B$_5$N$_3$As$_2$ in No. 44, keeping the B$_5$N$_3$P$_2$ lattice; r2SCAN; spectral reflectance at 589 nm 20.46 %; imaginary refractive index (589 nm) 0.073; index of refraction at 193 nm 3.404; imaginary refractive index (193 nm) 1.287
SrMg$_2$Bi$_2$ in No. 139; PBEsol+D3(BJ); spectral reflectance at 589 nm 50.15 %; index of refraction at 589 nm 4.783; imaginary refractive index (589 nm) 2.221; index of refraction at 193 nm 0.632; imaginary refractive index (193 nm) 2.031